Computed values

inverse perovskite PbCa3O (+2% uniaxial strain along [110], other dimensions held) was studied in DFT-r2SCAN, where its min. optical phonon freq. at Γ (imag. as negative) equals 89.42 cm^-1. Within DFT-PBE, Al3InP2As2 (Pm, No. 6) (+0.8% biaxial strain in the (001) plane) is found to have a volume per atom of 23.7 Å³ per atom. Cd4SeTe3 (Cm, No. 8) (-1.2% biaxial strain in the (100) plane) was studied in HSE06@PBE, where its computed minimum direct band gap equals 1.121 eV. Within PBE+D4, CaB6 (Pm-3m) (+2.4% biaxial strain in the (110) plane) (remark: doubtful: it includes the strain energy of another functional's geometry) is found to have a strain-induced change in total energy of 15.07 meV atom⁻¹. ZrNb4C2N3 (R3m) was studied in PET-MAD-S 1.6 (machine-learned potential), where its bulk modulus equals 263 GPa. Within TPSS, TiHfSrBaO6 (Pmm2, No. 25) is found to have a CBM effective mass of 0.67 mₑ. Zn4Pd2AuPt (Pmmm, No. 47) was studied in RPBE, where its DOS within ~0.2 eV of E_F equals 0.267 states/eV per atom. BiTaK2O6 (P4/mmm, No. 123) was studied in DFT-PBE, where its elastic constant C44 equals 70.97 GPa, its VRH Poisson's ratio equals 0.184, its v_L (polycrystal) equals 5.950 km/s, its polycrystalline shear wave velocity equals 3.704 km/s and its Debye characteristic temperature from elastic data equals 502.5 K. Within RPBE, rutile niobium(IV) oxide is found to have a DOS within ~0.2 eV of E_F of 0.537 states/eV per atom. Within DFT (LDA), Sn2NiCu2Ag3 (Amm2, No. 38) is found to have a DOS within ~0.2 eV of E_F of 0.409 states/eV per atom. Within PET-MAD-S 1.6+D3(BJ) (machine-learned potential), cubic TaBiBa2O6 (Fm-3m, No. 225) (+1.5% uniaxial strain along [001]) is found to have a strain-induced change in total energy of 2.698 meV atom⁻¹ and a σ (uniaxial, tension positive) of 3.556 GPa. Within PET-MAD-S 1.6 (machine-learned potential), Zr3Si3N8 (R-3m, No. 166) (remark: without LO-TO splitting) is found to have a highest optical phonon frequency at Γ of 855 cm^-1.